HSE06 gives Dion–Jacobson Ca2Nb3O10Rb a calculated VBM–CBM gap of 3.1 eV. PBE predicts that Al3IrLu3Si2 (P-62m) has a volumetric mass density of 8.55 g/cc, a formation energy ΔEcp relative to the most competing phases of -51 meV/atom, a cohesive energy Ec of 5.21 eV per atom and a density of states at the Fermi level of 0.26 per eV per atom. r2SCANh gives NNbO2Sr (I2_12_12_1) a volume of 13 A^3/atom. r2SCAN predicts that Zr2TiTe3 (P63/mmc) has a maximum local moment m_max of 1.33 Bohr magnetons, a volume magnetization μ0M of 0.00 T, an absolute value of the spin polarization at EF of 0.0 % and a lowest energy among non-FM spin configurations, referenced to FM of -144.6 meV per magnetic atom. r2SCAN gives Be5LiNi (P-6m2) a modulus of rigidity (G) of 104 GPa and a modulus of elasticity of 239 GPa. HSE06 predicts that Hg2O4S (P2/c) has a calculated VBM–CBM gap of 3.4 eV. r2SCAN predicts that NaO8Sb3 (R-3) has a ΔHf of -1.5 eV per atom. PBE gives Li2SiZn (F-43m) a ΔHf of -0.3 eV per atom.